Task: estimate the r2SCAN+U result for SrNpBr6 (space group No. 148).
Answer: Np-projected spin moment magnitude from a calculation with spin-orbit coupling 2.84 Bohr magnetons and net spin moment μS from a spin-orbit calculation 2.88 μB per formula unit

Q: What does r2SCAN meta-GGA give for TaV2Co5 (space group I4/mmm)?
A: The V-projected spin moment magnitude from a calculation with spin-orbit coupling is 0.55 Bohr magnetons and the net spin moment μS from a spin-orbit calculation is 8.15 μB per formula unit.